First-principles data

Q: What does LDA give for wurtzite GaN co-doped with Mg on 4.17% of cation sites and O on 4.17% of anion sites (fully relaxed, single Ga₄₆Mg₂N₄₆O₂ SQS) (remark: not checked against measurements)?
A: The clamped static relative permittivity perpendicular to the c axis is 9.66 and the c-axis static dielectric constant, strain-clamped is 10.76.

Q: What does PBEsol give for the band of the bend of SiH bonded to three Si (mixed with the rock of BH2 bonded to Ge and Si; the lower in wavenumber of 2 such; one mode per cell) at the reacting site after the step BH3(g) + H* → BH2* + H2(g) (at a surface Ge atom next to Si) on hydrogen-terminated Si(001) 2×1 surface (slab model with a cell area of 2.4 nm²) (remark: not checked against measurements; the product may have lower forms)?
A: The infrared intensity per cell for polarization perpendicular to the surface is 0.1 km/mol.

Task: estimate the r2SCAN on r2SCAN+rVV10 geometries result for an O atom (in C4H11OSi; bonded to C and Si; accepting an H bond from O) of the adsorbed product of the step O-H* + SiMe3(OEt) → O-SiMe2(OEt)* + CH4 on amorphous SiO2 with 4.1 OH per nm² (coverage 0.69 per nm²) (remark: one small patch, and a learned potential made the glass; the surface is metastable, as it has a lower form; the product may have lower forms).
Answer: Bader atomic charge q(O) in the electronic ground state -1.39 e, atoms-in-molecules (AIM) charge on O with the core vacancy present and its charge counted -0.80 e and adsorbate Bader electron gain in the core-hole state (overstates charge transfer) 0.11

Task: estimate the ωB97M-V//ωB97X-D3(BJ) result for the gas-phase dissociative ionization e⁻ + Mg(vinyl)Cl → MgCl + C2H3⁺ + 2 e⁻ (remark: not checked against measurements).
Answer: thermochemical threshold at 0 K 11.57 eV